Simulation summary

Task: estimate the PBE0-D3(BJ)//ωB97X-D3(BJ) result for the entrance-channel complex of the protolysis TiI4(g) + (CH3)2NNH2(g) → Ti(CH3N(CH3)NH)I3(g) + HI(g) (spin singlet) (remark: not checked against measurements).
Answer: enthalpy at 298 K relative to the separated reactants -64.8 kJ/mol

Task: estimate the harmonic transition-state theory on RPBE//rev-vdW-DF2 result for the reaction Ru(Cp)* + O* → Ru* + cyclo[CH(O)CHCHCHCH]* on Ru(10-11) (remark: the path may rise further; a lower path, on which other bonds change too, may exist; only an estimate, as no saddle converged).
Answer: log10 of the forward rate constant in s⁻¹ (200 °C, per site at unit coverages) -21.0, log10 of the forward rate constant in s⁻¹ (300 °C, per site at unit coverages) -15.3, log10 of the forward rate constant in s⁻¹ (400 °C, per site at unit coverages) -11.4 and log10 of the backward rate constant in s⁻¹ (300 °C, per site at unit coverages) 1.0

Q: What does B2GP-PLYP-D3(BJ)//ωB97X-D3(BJ) give for the gas-phase ion-pair formation e⁻ + Ti(C5Me5)(OMe)2 → Ti(C5Me5)(OMe)⁺ + OCH3⁻ + e⁻ (remark: not checked against measurements)?
A: The thermochemical threshold energy at 0 K is 8.51 eV.

Task: estimate the r2SCAN+rVV10 result for one H2O molecule in amorphous phase of ZrO2 (lowest-energy interstitial site of one cell, centre 2.1 Å from the nearest pristine host atom, shortest contact with the host H···O 1.40 Å, static configuration) (remark: a learned potential made the glass; for the intact gas, which may also react with the glass).
Answer: harmonic wavenumber of the guest with the glass held still (7th highest mode) 480 cm-1, harmonic wavenumber of the guest with the glass held still (8th highest mode) 330 cm-1 and harmonic wavenumber of the guest with the glass held still (9th highest mode) 200 cm-1

Q: What does hybrid DFT (HSE06) give for a nearest-neighbor N_O–F_i pair in IGZO (InGaZnO4) (space group P2/m) (cation-ordered supercell, global-minimum configuration found per charge state) (remark: the pair may not be bound; not checked against measurements)?
A: The lowest principal value of the elastic dipole (positive if it expands the crystal) (charge -2, Fermi level at the valence band top) is 4.1 eV, the middle principal value of the elastic dipole (positive if it expands the crystal) (charge -2, Fermi level at the valence band top) is 11.9 eV and the highest principal value of the elastic dipole (positive if it expands the crystal) (charge -2, Fermi level at the valence band top) is 16.8 eV.

Q: What does DFT (PBEsol) give for the band of the O-H stretch of hydrogen-bonded OH bonded to Hf and Si (one mode per cell) at the reacting site after the step O-H* + HfCl4 → O-HfCl3* + HCl on amorphous SiO2 with 4.1 OH per nm² (1.5 nm² cell) (remark: one small patch, and a learned potential made the glass; the product may have lower forms)?
A: The mean length of the stretching bonds is 0.996 Å.

Task: estimate the HSE06-D3(BJ)//r2SCAN+rVV10 result for bis(cyclopentadienyl)dimethylhafnium adsorbed on β-Si3N4(0001) surface with OH and NH densities of 6.0 and 6.0 nm⁻², respectively (1.50 nm² supercell) (remark: not checked against measurements; the slab has a lower form).
Answer: molecular adsorption energy (negative if bound) -0.78 eV

Task: estimate the harmonic transition-state theory on rev-vdW-DF2 result for the reaction Cu(CH3)* + H* → Cu* + CH4* on Al-terminated θ-CuAl2(001) (remark: this method missed its lab check on barriers; the saddle is only one stage's, and another may be higher; a lower minimum lies just before the saddle; DFT didn't follow the whole path).
Answer: log10 of the forward rate constant in s⁻¹ (200 °C, per site at unit coverages) 4.8, log10 of the forward rate constant in s⁻¹ (300 °C, per site at unit coverages) 6.1 and log10 of the forward rate constant in s⁻¹ (400 °C, per site at unit coverages) 7.1

Task: estimate the DFT (r2SCAN) result for a Zn atom (bonded to 4 O; 3.85 Å from the defect) at interstitial H (charge +1; as a hydroxyl; nearest metals Zn at 2.5 Å, Zn at 2.5 Å, Zn at 2.6 Å, Zn at 2.7 Å and Ga at 3.2 Å) in amorphous oxide with a metal composition of In:Ga:Zn = 1:1:4 (remark: such values missed their lab check; a learned potential made the glass).
Answer: quadrupole coupling C_Q of ⁶⁷Zn 19.7 MHz and field-gradient asymmetry η 0.81

Q: What does DFT (r2SCAN) give for a nearest-neighbor S_O–v_O pair in hafnium oxide (HfO2) (space group Pca2_1) (lowest-energy state along the hop path) (remark: a rival form or path lies close; not checked against measurements)?
A: The relaxation volume (charge +2, Fermi level at the valence band top) is 12.8 Å³ and the relaxation volume (charge +2, Fermi level at the conduction band bottom) is 16.3 Å³.

Q: What does DFT (r2SCAN) give for F-43m 3C-SiC with Te impurities filling 3.12% of the C sites (N_Te = 1.5×10²¹ cm⁻³) (neutral dopants in a periodic supercell, undoped r2SCAN lattice parameters, without SOC) (remark: the same calculation in HSE06 missed its lab check)?
A: The theoretical change in the band gap on doping (between the host-like band edges) is -0.267 eV.

Q: What does DFT (PBEsol) give for randomly placed Si vacancies in MoSi2 (space group I4/mmm) (12.2 per 100 lattice sites, or 18% of the Si sites) (remark: the lattice partly rebuilt itself on relaxing; a cell changed shape, which a film might not allow; not fully relaxed)?
A: The density of states at the Fermi level is 0.49 states/(eV atom).

Q: What does optB88-vdW on rev-vdW-DF2 geometries give for an ordered monolayer of the carboxylic acid C7HF5O2 (R-COOH → RCOO* + ½ H2, R = pentafluorophenyl) on bare Cu(111) (3.64 molecules per nm², 2 per cell) (remark: this kind of calculation missed its lab check; such changes were mostly too negative; noisy by about 0.05 eV)?
A: The change in work function on coating is 0.28 eV.

Task: estimate the DFT (r2SCAN) result for a Zn atom (bonded to 5 O; 3.99 Å from the defect) at interstitial H (charge -1; as a hydroxyl; nearest metals Zn at 2.6 Å, Zn at 2.6 Å, Ga at 2.6 Å, Ga at 2.6 Å and In at 2.9 Å) in amorphous In-Ga-Zn oxide (In:Ga:Zn = 1:1:2) (remark: not checked against measurements; a learned potential made the glass; metals trap two of the electrons, and in HSE06 such forms are almost never as stable as charge +1; includes a lasting rearrangement of the glass; without the cell's charged background, about 0.2 eV higher per unit of positive charge; with the core hole its sign may differ).
Answer: initial-state Zn 1s binding-energy shift (relative to its element's mean in the defect-free film) -0.27 eV and initial-state Zn 1s binding-energy shift (relative to the same atom without the defect) -0.06 eV

Q: What does DFT (r2SCAN) give for Si (space group Fd-3m) (in shear on (001) along [110], other stresses relaxed) (remark: this method missed its lab check)?
A: The ideal shear strength (first peak of the true stress) is 16.9 GPa and the ratio of the ideal strength to the shear modulus is 0.204.

Task: estimate the B2GP-PLYP-D3(BJ)//ωB97X-D3(BJ) result for the reaction InH3(PH3)(g) + e⁻ → InH3⁻(g) + PH3(g) (remark: not checked against measurements).
Answer: thermochemical threshold energy at 0 K -0.03 eV

Task: estimate the rev-vdW-DF2 result for Ti(HBr)(NH2) on N/Ti-terminated TiN(100) (remark: this method missed its lab check; some starts fell apart, so it may be short-lived).
Answer: formation energy (against Ti(s), HBr(g), NH3(g) and H2(g)) -0.41 eV

Q: What does CCSD(T)//ωB97X-D3(BJ) give for the dissociation of an isolated Sn(O)H molecule into SnH and O⁻ upon capture of a free electron (remark: not checked against measurements)?
A: The thermochemical threshold energy at 0 K is 2.16 eV.

Task: estimate the PBEsol ΔSCF on r2SCAN+rVV10 geometries result for a surface Mo atom (bonded to 2 H and 10 Mo, and to Se of the adsorbate; 0.1 Å above the adsorbate-free surface's top heavy atom) beside reacted H2Se (split into Se (on Mo) and 2 × H (on Mo)) on bare Mo(110) (coverage 0.89 per nm²) (remark: its lab check passed, but had no case like this; other products may be lower).
Answer: core-level Mo 3d5/2 binding energy (from the Fermi level, calibrated to one measured line) 227.95 eV and core-level Mo 3d5/2 binding-energy shift (relative to the substrate's own line) 0.05 eV

Q: What does r2SCAN+rVV10 give for an isolated slab of 10 cation layers cleaved from bulk brookite TiO2 parallel to (001) (indexed with a = 9.2 Å, b = 5.4 Å, c = 5.1 Å, no adsorbates) (remark: not checked against measurements; the k-mesh can miss a band edge)?
A: The electron affinity (from the bulk band edge, mean of both faces) is 4.76 eV.

Q: What does DD-PBE0 on HSE06 geometries give for a nearest-neighbor Mg_Si–v_C pair in 4H-silicon carbide (4H polytype, charge -1, spin 1/2, on the hexagonal site of C and the quasi-cubic site of Si, about Cs symmetry, nucleus: C with 4 Si at 1.88 to 1.91 Å, 1.88 Å from the atom with the most spin)?
A: The isotropic ¹³C hyperfine coupling a is 16.9 MHz, the axial ¹³C hyperfine coupling b (A∥ = a + 2b) is 4.78 MHz and the net spin on the atom (in its Voronoi cell) is 0.050 electrons.

Task: estimate the ωB97M-V/SMD//B3LYP-D4 result for the fourth transition state in the aqueous cleavage of the Si-N bond of Si(NH2)2(OH)-NHSiH3 (a cluster model of silicon nitride) by HCl (3 further explicit waters, etchant at 1 mol/L, its parts already together, associative path; at this point: Si-N breaks and Si-Cl breaks).
Answer: Si-N Wiberg bond order (bond to the leaving group) 0.17, intrinsic atomic orbital charge on the central Si 1.69 e and intrinsic atomic orbital charge on the leaving N -0.98 e

Q: What does optB88-vdW//rev-vdW-DF2 give for the reaction Ta((CH3)3CN)(N(CH3)2)(NH)* → Ta((CH3)3CN)(HN(CH3)2)N* on N-terminated ε-TaN(10-11) (remark: this method puts whole depositions too far uphill)?
A: The reaction energy (each species adsorbed separately) is 0.51 eV.

Task: estimate the rev-vdW-DF2 result for dicobalt hexacarbonyl tert-butylacetylene adsorbed on W(110), with half a layer of O in threefold hollows (2×1) (molecular adsorbate, areal density 0.59 nm⁻²) (remark: a bond of the surface opens).
Answer: shortest bond from adsorbate C to surface W 2.12 Å

Q: What does ωB97M-V/SMD//B3LYP-D4 give for the aqueous cleavage of the Si-Cl bond of Si(SiH3)3-Cl (a cluster model of silicon after a halogen's etch) by water (3 further explicit waters, in pure water, associative path) (remark: this method missed its lab check; no saddle was found, so a constrained structure stands in for it)?
A: The electronic energy of the first transition state relative to the separated reactants (Si-O forms) is -17.8 kJ/mol.

Task: estimate the rev-vdW-DF2 result for Pd3P (space group Pnma) (remark: not checked against measurements; counts from a falsely ferromagnetic state of an element).
Answer: harmonic enthalpy of formation at 298 K (from solid Pd and black phosphorus) -0.467 eV/atom

Task: estimate the DD-RSH-CAM result for interstitial P in rutile MgF2 (space group P42/mnm) (remark: a lower state may be missing; this method missed its lab check on levels).
Answer: emission width at 300 K (hole capture at charge +2) 1.15 eV

Task: estimate the transition-state theory on HSE06-D3(BJ)//r2SCAN+rVV10 result for the reaction MoCl5 → MoCl4* + Cl* at a full inhibitor layer of pivalic acid (bound by tBuCOOH + OH* → C5H9O2* + H2O; 3.6 per nm²), less one molecule per cell, on amorphous Al2O3 with 7.2 OH per nm² (1.11 nm² cell, gas at 10 Pa) (remark: not checked against measurements; from a constrained structure, not a true saddle; one patch of a glass that a learned potential made; the constraint may raise the top; the slab has a lower form; with estimated vibrations).
Answer: Arrhenius activation energy of the reaction from the adsorbed state (400 °C) 0.75 eV, log10 of the rate constant of the reaction from the adsorbed state in s⁻¹ (400 °C) 4.7 and log10 of the reaction probability per collision (400 °C) -5.8

Task: estimate the HSE06 on r2SCAN+rVV10 geometries result for P21/c Hf0.5Zr0.5O2 with 3.12% of the cations replaced by Be, charge-balanced by O vacancies at 1.56% site concentration (film constrained in plane to the (001) net of the polar phase, biaxially strained by 0%, own lowest-energy orientation, alloy modeled by one Zr16Hf15BeO63 SQS) (remark: not checked against measurements).
Answer: theoretical band gap (counting any defect levels) 5.23 eV

Task: estimate the RPBE on r2SCAN+rVV10 geometries result for a ferroelectric o-phase (Pca21) Hf0.5Zr0.5O2 (001) layer between two grounded Mo (110) contacts (8 cation planes thick, ordered alloy, bcc Mo strained to fit the film, abrupt single-domain model, polarization counted from cubic fluorite, with 1/2 O removed for each outermost cation at its top interface, at the bottom electrode) (remark: the same calculation in r2SCAN+rVV10 missed its lab check; includes any change in the interface's bonding).
Answer: change in the electron barrier on polarization switching (pointing away from the electrode minus toward it) 0.12 eV

Q: What does ωB97M-V//ωB97X-D3(BJ) give for H atom loss from gas-phase SbHCl⁻ to give SbCl⁻ (remark: not checked against measurements)?
A: The dissociation energy at 0 K is 2.61 eV.

Q: What does a collision-limit estimate on ωB97M(2)//PBE0-D3(BJ) give for the gas-phase reaction HfCp(OH)3 → HfCp(OH)2 + OH (remark: not checked against measurements)?
A: The log10 of an upper bound on the high-pressure rate constant in s⁻¹ (200 °C) is -39.5, the log10 of an upper bound on the high-pressure rate constant in s⁻¹ (300 °C) is -29.6 and the log10 of an upper bound on the high-pressure rate constant in s⁻¹ (400 °C) is -22.7.